First-principles data

With B2GP-PLYP-D3(BJ)//ωB97X-D3(BJ), we obtain for the gas-phase dissociative electron attachment e⁻ + GeF4(NHMe2) → GeF3(NHMe2)⁻ (as loosely held pieces) + F (remark: not checked against measurements) a thermochemical threshold at 0 K of 2.15 eV. Calculations on an O atom (bonded to 4 Zn at 1.93 to 2.01 Å) in amorphous indium-zinc oxide (1:5 In:Zn) (defect-free quenched configuration #1) with HSE06 on r²SCAN geometries (remark: such values missed their lab check; a learned potential made the glass) yield a C_Q (e²qQ/h) of ¹⁷O of -1.66 MHz.